First-principles data

- InGaZnO₄ (amorphous), Ga atom (bonded to 4 O; 2.96 Å from the defect) at an O vacancy (charge 0; the missing O was bonded to 1 In, 1 Ga and 1 Zn; nearest metals Zn at 1.6 Å, Ga at 1.9 Å, In at 1.9 Å, Ga at 2.6 Å and Ga at 3.0 Å): HSE06 on r2SCAN geometries (remark: such values missed their lab check; a learned potential made the glass) ⁷¹Ga quadrupolar coupling constant C_Q -11.0 MHz